{"formula": "amorphous In-Ga-Zn oxide (In:Ga:Zn = 10:1:1)", "case": "O atom (bonded to 3 In; 3.10 Å from the defect) at interstitial H (charge +1; as a hydroxyl; nearest metals In at 2.8 Å, Zn at 2.8 Å, In at 2.9 Å, Ga at 3.4 Å and In at 3.7 Å)", "xc": "r2SCAN", "remark": "such values missed their lab check; a learned potential made the glass; includes a lasting rearrangement of the glass; the sign means little, as η is near 1", "electric quadrupole coupling constant C_Q of the O-17 nucleus [MHz]": 4.78, "electric field gradient asymmetry parameter": 0.93}
{"formula": "reaction Ir(MeCp)(cod)* → Ir(cod)* + (MeCp)* on Ir(211) precovered with 5.5 H per nm²", "case": "1.82 nm² cell, cod: 1,5-cyclooctadiene", "xc": "r²SCAN+rVV10//rev-vdW-DF2", "remark": "the same calculation in rev-vdW-DF2 missed its lab check on clean surfaces' barriers; it binds differently on the clean surface; the top lies below the separated reactants or products", "ΔETS relative to the clean surface (gas-phase reference for both) [eV]": 1.09}
{"formula": "(010)-oriented β-Ga2O3 with a hydroxylated surface (terminal OH: 5.8 × 10¹⁴ cm⁻², bridging OH: 5.8 × 10¹⁴ cm⁻²)", "case": "surface O atom (bonded to H and Ga, and to Zr of the adsorbate; accepting an H bond from O; 0.5 Å below the adsorbate-free surface's top heavy atom) beside the adsorbed product of the step O-H* + ZrCp(NMe2)3 → O-Zr(C5H5)(NMe2)2* + HNMe2, coverage = 0.73/nm2", "xc": "HSE06 ΔSCF on r²SCAN+rVV10 geometries", "remark": "its lab check passed, but had no case like this; the product may have lower forms", "O 1s binding energy (referenced to the vacuum level of the adsorbate-free surface, calibrated to one measured line) [eV]": 536.62, "O 1s CLS relative to the substrate component [eV]": 0.86}
{"formula": "ordered Hf0.5Zr0.5O2", "sg": "Pc", "case": "oxygen divacancy, Hf2Zr2-coordinated O site (⟨d⟩ 2.19 Å) and Hf2Zr2-coordinated O site (⟨d⟩ 2.19 Å), net magnetization 1 μB at charge -1, 0 μB at charge -2, charge -2 in a metastable form", "xc": "HISS", "remark": "one charge is never the lowest (negative U)", "mass-weighted atomic displacement between the relaxed -1 and -2 charge states [amu^½ Å]": 2.18, "maximum displacement of any atom between the q = -1 and q = -2 geometries [angstrom]": 0.15}
{"formula": "α-cristobalite SiO2(101) with 4.9 Cl per nm²", "case": "etch step (*O)3SiCl + HF(g) + H2O(g) → (*O)2SiClF + *OH + H2O(g) (HF breaking the Si-O back bond, with H2O as the proton's relay), 1.63 nm² cell", "xc": "r²SCAN+rVV10", "slab HOMO energy vs. vacuum before the reaction step [eV]": -8.57, "position of the slab's lowest empty level prior to reaction, with the vacuum level set to zero [eV]": -1.77, "dipole change Δμ per cell along the outward surface normal (TS minus starting surface) [e Å]": 0.14}
{"formula": "Ta hopping along the Ir/TiN coincidence interface (Ir(111) ∥ TiN(111), Ti-terminated)", "case": "lattices matched 16:13 by surface cells, in-plane rotation 13.9°, TiN lattice strained to fit by 0.8% and 0.8%", "xc": "RPBE", "remark": "the same calculation in r2SCAN missed its lab check; an idealized interface; metastable, as the host can rebuild around the defect", "segregation energy relative to the most stable site in bulk Ir (negative = favourable) [eV]": 0.17}
{"formula": "rock salt ZnO with Se on 4.17% of the anion sites", "case": "Zn48O46Se2 supercell, cell shape and volume relaxed to zero stress", "xc": "r²SCAN+rVV10", "volume per cation site [Å³]": 20.01}
{"formula": "paratellurite (tellurium dioxide)", "case": "tellurium-site iridium", "xc": "HSE06", "remark": "a charge may not be stable; a further charge may be stable", "highest stable charge state [e]": 2}
{"formula": "vacancy-compensated Ca-doped Pca2₁ Hf0.5Zr0.5O2, Ca on 6.25% of cation sites and vacancies on 3.12% of O sites", "case": "(001) film, 0% biaxial strain, Hf15Zr15Ca2O62 SQS cell, homogeneous polarization switching with polar and spacer layers interchanged", "xc": "r²SCAN+rVV10", "average anion displacement relative to the cations [angstrom]": 0.492, "path-averaged effective charge of an anion [e]": -1.98}
{"formula": "uncoated rutile-phase SnO2(110)", "case": "ordered monolayer of the phosphonic acid C7H9O3P (R-PO(OH)2 → RPO3H* + H*, R = benzyl, H* on a surface anion)", "xc": "rev-vdW-DF2", "remark": "not checked against measurements; sensitive to the slab's thickness; a small difference, which magnifies errors; at one density or more, not every molecule is bonded to the surface; at one density or more, a proton has passed between the heads, so the equation gives their average form", "differential reaction energy per molecule from 3.11 to 4.66 molecules/nm² (negative = favorable) [eV]": -1.3}
{"formula": "alpha-Al2O3", "sg": "R-3c", "case": "Si on Al's site next to Si on Al's site, charge +1, spin 1/2, about C1 symmetry, nucleus: O with 1 Si at 1.70 Å and 2 Al at 1.85 to 1.96 Å, 2.45 Å from the atom with the most spin", "xc": "PBEsol on HSE06 geometries", "remark": "this charge is never the stable one; the sign means little, as η is near 1", "¹⁷O quadrupolar coupling constant CQ [MHz]": 3.78}
{"formula": "amorphous In-Ga-O with In:Ga = 2:1", "case": "O atom (bonded to 3 In and 1 Ga at 1.85 to 2.54 Å), quenched sample no. 7, free of defects", "xc": "r2SCAN", "remark": "such values missed their lab check; a learned potential made the glass", "electric quadrupole coupling constant C_Q of the O-17 nucleus [MHz]": 3.56, "electric field gradient asymmetry parameter": 0.28}
{"formula": "isolated Hf atom on 2×1-reconstructed Si(100) with each dimer atom capped by one Cl", "xc": "r²SCAN+rVV10", "remark": "probably depends on the cell's size", "distance to the closest Si atom at the transition state for the easiest surface hop [angstrom]": 2.61, "saddle-point height over the outermost atom of the clean surface, lowest-energy hopping path [angstrom]": -1.83, "magnitude of the Hirshfeld atomic spin population N↑ − N↓ of the adatom at the easiest hop's saddle point [Bohr magnetons]": 0.01}
{"formula": "boron interstitial in the subsurface region of Ru(10-10)", "case": "1.4 × 10¹⁴ B atoms/cm², most stable position down to a depth of 2.15 Å", "xc": "BEEF-vdW on rescaled rev-vdW-DF2 geometries", "remark": "the same calculation in rev-vdW-DF2 missed its lab check on pure metals; a host atom moved far off its site", "absorption energy of B relative to BH3(g) − 3/2 H2(g) (negative = exothermic) [eV]": -0.57, "energy difference ΔE with respect to B at the surface adsorption site [eV]": 0.53}
{"formula": "V_O with OH added near the Si4O5N2/Si(001) interface", "case": "within non-crystalline Si4O5N2, 0.3 Å from interface no. 1", "xc": "HSE06", "remark": "one site in one model; its depth differs with its charge", "integrated spin density in charge state 0 [Bohr magnetons]": 1, "max. Hirshfeld spin per atom (Si, q = 0) [Bohr magnetons]": 0.56}
{"formula": "non-crystalline In–Ga–Zn oxide with [In]:[Ga]:[Zn] = 1:3:6", "case": "O atom (bonded to 1 In and 4 Zn; 3.61 Å from the defect) at interstitial H (charge +1; as a hydroxyl; nearest metals Ga at 2.4 Å, Ga at 2.5 Å, Zn at 2.6 Å, Zn at 2.7 Å and Ga at 2.9 Å)", "xc": "LAK on r²SCAN geometries", "remark": "such values missed their lab check; a learned potential made the glass", "electric quadrupole coupling constant C_Q of the O-17 nucleus [MHz]": 1.33}
{"formula": "MgZnO2(Pmc21):Si_Zn 6.25%, 1.3×10²¹ cm⁻³", "case": "chemically ordered alloy, periodic neutral impurities, r2SCAN lattice of the undoped host, spin-orbit coupling neglected", "xc": "HSE06 on r²SCAN geometries", "remark": "not checked against measurements", "number of free electrons per dopant atom": 2, "theoretical Eg (undoped host) [eV]": 3.844}
{"formula": "a single Al adatom on monolayer MoSe2", "xc": "rev-vdW-DF2", "remark": "the same calculation in r2SCAN+rVV10 missed its lab check on metal adatoms", "ΔE_ads from the free atom (negative = exothermic) [eV]": -1.367}
{"formula": "hydroxylated monoclinic ZrO2(-111), with 2.3 terminal OH, 2.3 bridging OH and 2.3 H2O per nm²", "case": "reaction O-H* + MoO2Cl2 → O-MoO2Cl* + HCl (first ligand exchange), 1.33 nm² cell", "xc": "RPBE//r²SCAN+rVV10", "remark": "not checked against measurements; other bonds change too", "reaction energy after byproduct desorption, relative to the separated reactants [eV]": -0.10, "reaction energy from isolated reactants to adsorbed products (before desorption) [eV]": -0.11, "energy of desorption of the volatile reaction product [eV]": 0.00}
{"formula": "non-crystalline In–Ga–Zn oxide with [In]:[Ga]:[Zn] = 1:2:1", "case": "O atom (neighbours Zn at 1.94 Å (which has 4 O), Ga at 1.99 Å (4 O), In at 2.10 Å (4 O), Zn at 2.11 Å (5 O); 2.41 Å from the defect) at an O vacancy (charge +2; the missing O was bonded to 1 In, 1 Ga and 1 Zn; nearest metals Zn at 2.5 Å, In at 2.8 Å, Ga at 2.9 Å, Ga at 3.2 Å and Zn at 3.3 Å), 1 eV smearing, energy calibration from the experimental ZnO peak position", "xc": "LAK with a full core hole on r²SCAN geometries", "remark": "not checked against measurements; a learned potential made the glass", "absolute height of the 1st of 2 peaks in the oxygen K-edge absorption spectrum [Mb]": 1.37, "O K-edge absorption cross section at the 2nd of 2 peaks [Mb]": 0.64}
{"formula": "gaseous HfF3Cl", "case": "name: chlorotrifluorohafnium", "xc": "binary-encounter-Bethe (BEB) theory on G0W0 levels//ωB97X-D3(BJ)", "remark": "not checked against measurements", "total electron-impact ionization cross section at 15 eV [Å²]": 0.451, "total electron-impact ionization cross section at 20 eV [Å²]": 2.40, "total electron-impact ionization cross section at 30 eV [Å²]": 5.60, "total electron-impact ionization cross section at 50 eV [Å²]": 8.66, "total electron-impact ionization cross section at 70 eV [Å²]": 9.78, "total electron-impact ionization cross section at 100 eV [Å²]": 10.1}
{"formula": "the reaction (Cp)* → cyclo[CCHCHCHCH]* + H* on Si/Ti-terminated Ti5Si3(0001)", "xc": "harmonic transition-state theory on rev-vdW-DF2", "remark": "this method missed its lab check on barriers; the program warned about an electronic state", "log10 kf(200 °C) in s⁻¹": 6.1, "log10 kf(300 °C) in s⁻¹": 7.3, "log10 kf(400 °C) in s⁻¹": 8.1, "log10 of the backward rate constant in site⁻¹ s⁻¹ at 300 °C and unit coverages": -1.6}
{"formula": "non-crystalline In–Ga–Zn oxide with [In]:[Ga]:[Zn] = 5:1:6", "case": "O atom (bonded to 2 In and 2 Zn; to 1 In and 3 Zn without the defect; 2.81 Å from the defect) at an O vacancy (charge 0; the missing O was bonded to 1 In and 2 Zn; nearest metals In at 1.3 Å, Zn at 1.7 Å, Zn at 2.7 Å, Zn at 2.8 Å and Zn at 3.2 Å)", "xc": "r2SCAN", "remark": "such values missed their lab check; a learned potential made the glass; includes a lasting rearrangement of the glass", "electric quadrupole coupling constant C_Q of the O-17 nucleus [MHz]": -1.47, "electric field gradient asymmetry parameter": 0.58}
{"formula": "2L MoS2 (R-type, AbA BcB → AbA CaC sliding)", "case": "out-of-plane pressure of 1 GPa, stacking labeled bottom to top, anions in uppercase", "xc": "rev-vdW-DF2", "remark": "not checked against measurements", "ideal interlayer shear strength [MPa]": 715}
{"formula": "non-crystalline In–Ga–Zn oxide with [In]:[Ga]:[Zn] = 2:3:1", "case": "In atom (bonded to 5 O; 3.86 Å from the defect) at an O vacancy holding one H (charge +1; as H on metal; the missing O was bonded to 2 In, 1 Ga and 1 Zn; nearest metals Ga at 2.1 Å, In at 2.2 Å, Zn at 2.3 Å, In at 2.9 Å and Ga at 3.5 Å)", "xc": "r2SCAN", "remark": "not checked against measurements; a learned potential made the glass; without the cell's charged background, about 0.2 eV higher per unit of positive charge; with the core hole its sign may differ", "In 1s XPS binding energy shift (initial-state approximation) referenced to the mean of all In sites in the defect-free film [eV]": -0.23, "In 1s binding energy shift without final-state effects, relative to the same atom in the absence of the defect [eV]": -0.04}
{"formula": "hexagonal gallium nitride (GaN)", "sg": "P63mc", "case": "struck N lattice atom, wurtzite, PKA bonded to 4 Ga, 192-atom supercell at 0 K, recoil direction [-0.37 1 -0.63 0.32], 20° from the direction to a bonded neighbor, impact parameter 0.7 Å with the Ga atom 1.8 Å ahead, single trajectory at a PKA energy of 29.7 eV", "xc": "r²SCAN molecular dynamics", "kinetic energy of the primary knock-on atom at 293.3 fs [eV]": 0.12, "kinetic energy of the primary knock-on atom at 438.9 fs [eV]": 0.47}
{"formula": "Bi_6 cluster on Mo(110) with a 1/2 ML (2×1) O overlayer in threefold hollows", "case": "most stable of the structures adsorbed flat", "xc": "r²SCAN+rVV10", "remark": "the flat form isn't level", "minimum Bi–Bi distance within the cluster [angstrom]": 3.00, "distance to the nearest surface O atom [angstrom]": 2.51, "Σq_Bader over the cluster atoms [e]": 0.52, "sum of the Hirshfeld spin moments of the cluster atoms [Bohr magnetons]": 0.0, "adhesion energy relative to the free cluster frozen in its supported geometry (positive = bound) [eV]": 9.54}
{"formula": "perovskite BaZrO3:Bi,Li (1 Bi_Ba + 1 Li_Ba per 8 f.u.)", "case": "minimum-energy arrangement found, unstressed, SG P4mm, axes of the pseudocubic cell labeled a ≤ b ≤ c, single domain, T = 0 K, fixed strain", "xc": "PBEsol", "remark": "not checked against measurements; the cell is polar, so this may be a frozen ferroelectric's response", "differential permittivity along b averaged over fields from −1 to +1 MV/cm": 40.1, "change in polarization along b on applying 1 MV/cm [μC cm⁻²]": 3.46, "stored energy density at 1 MV/cm along the b axis [J/cm³]": 1.74}
{"formula": "RhCp(CO)2 + CH3SH → Rh(CH3S)(CO)2 + CpH (gas phase)", "xc": "ωB97X-D3(BJ)", "ΔSr(T = 298 K, P = 1 bar) [J/(mol K)]": -1.7, "ΔZPE of reaction [kJ mol⁻¹]": 2.3}
{"formula": "h-BN", "sg": "P63/mmc", "case": "C on N's site next to a vacancy of B, at the measured lattice, charge -1, spin 1/2, about C1 symmetry, nucleus: B with 2 N at 1.44 to 1.55 Å and 1 C at 1.69 Å, 1.69 Å from the atom with the most spin", "xc": "HSE06", "remark": "a lower, rearranged state exists; in a test radical the isotropic part was over 25% off the all-electron value", "a_iso(¹¹B) [MHz]": -23.8, "A_dip(¹¹B) (A∥ = A_iso + 2A_dip) [MHz]": 2.29}
{"formula": "cubic platinum dialuminide (PtAl2)", "sg": "Fm-3m", "case": "site-exchange disorder, long-range atomic order 0.00, ordered limit 1, random limit 0", "xc": "LDA on PBEsol geometries", "remark": "the lattice partly rebuilt itself on relaxing; a cell changed shape, which a film might not allow", "density of states at the Fermi level [states/(eV atom)]": 0.29, "ΔE per atom with respect to the ideal crystal [eV atom⁻¹]": 0.246}
{"formula": "isolated Pd atom adsorbed on diamond(111) capped by a full monolayer of H, one per top C atom", "xc": "transition-state theory on rev-vdW-DF2 with r²SCAN+rVV10's prefactor", "remark": "the same calculation in r2SCAN+rVV10 missed its lab check on barriers; only a scale, as the barrier is under 3 kT", "jump rate per path along the easiest diffusion direction at 25 °C [s⁻¹]": 1.8e+11, "jump rate per path along the easiest diffusion direction at 100 °C [s⁻¹]": 2.5e+11, "jump rate per path along the easiest diffusion direction at 250 °C [s⁻¹]": 3.7e+11, "jump rate per path along the easiest diffusion direction at 400 °C [s⁻¹]": 4.6e+11}